{"formula": "wurtzite GaN", "sg": "P63mc", "case": "F on N's site next to In on Ga's site, charge +1, spin 1/2, about Cs symmetry, nucleus: Ga with 4 N at 1.93 to 1.99 Å, 5.23 Å from the atom with the most spin", "xc": "HSE", "remark": "this charge is never the stable one; the isotropic part lacks core polarization", "⁶⁹Ga A-tensor eigenvalue of least magnitude [MHz]": 22.4, "gallium-69 hyperfine parameter along the principal axis of second-strongest coupling [MHz]": 22.5, "largest-magnitude principal value of the ⁶⁹Ga hyperfine tensor [MHz]": 27.1}